DFT results

| Compound | Symmetry | Case | Method | Remark | Result | measured |
|---|---|---|---|---|---|---|
| HgMnSSe(11-20) surface | P3m1, trigonal | d_slab = 6.2 Å | SevenNet-0 (machine-learned potential) | - | surface energy σ 0.3 J/m² | - |
| rock-salt MnO | Fm-3m | - | PBE | not the ground state | lattice constant a 4.444 angstrom | a = 4.445 Å (manganosite) |